formula  symmetry  system  theory  remark  result
monoclinic zirconium oxide  -  Ni_Zr, charge 0, spin 1, about C1 symmetry, nucleus: O with 3 Zr at 2.05 to 2.20 Å, 4.08 Å from the atom with the most spin  r2SCAN on HSE06 geometries  a lower, rearranged state exists; in a test radical the isotropic part was over 25% off the all-electron value  isotropic ¹⁷O hyperfine coupling a -6.01 MHz; axial ¹⁷O hyperfine coupling b (A∥ = a + 2b) -4.82 MHz
baddeleyite-type hafnium dioxide  -  (Ca_Hf–W_Hf) defect complex, charge -2, spin 1, about C1 symmetry, nucleus: O with 1 W at 1.97 Å, 1 Hf at 2.00 Å and 1 Ca at 2.34 Å, 1.97 Å from the atom with the most spin  r2SCAN on HSE06 geometries  in a test radical the isotropic part was over 25% off the all-electron value  isotropic ¹⁷O hyperfine coupling a -2.81 MHz; axial ¹⁷O hyperfine coupling b (A∥ = a + 2b) -2.65 MHz
α-aluminium oxide  R3̄c, No. 167  (Hf_Al–Zr_Al) defect complex, charge -1, spin 1/2, about C1 symmetry, nucleus: O with 3 Al at 1.83 to 2.12 Å and 1 Hf at 2.12 Å, 3.29 Å from the atom with the most spin  r2SCAN on HSE06 geometries  in a test radical the isotropic part was over 25% off the all-electron value  isotropic ¹⁷O hyperfine coupling a -9.64 MHz; axial ¹⁷O hyperfine coupling b (A∥ = a + 2b) -4.18 MHz
hafnium zirconate (HfZrO₄)  Pc, No. 7  (Sc_Hf–Y_Zr) defect complex, polar orthorhombic phase, Hf and Zr in alternate (001) planes, charge -1, spin 1/2, about C1 symmetry, nucleus: O with 2 Hf at 2.04 to 2.24 Å and 1 Zr at 2.18 Å, 2.45 Å from the atom with the most spin  PBEsol on HSE06 geometries  this charge is never the stable one  isotropic ¹⁷O hyperfine coupling a -17.6 MHz; axial ¹⁷O hyperfine coupling b (A∥ = a + 2b) -31.5 MHz; quadrupole coupling eQVzz/h of ¹⁷O -2.87 MHz; net spin on the atom (in its Voronoi cell) 0.202 electrons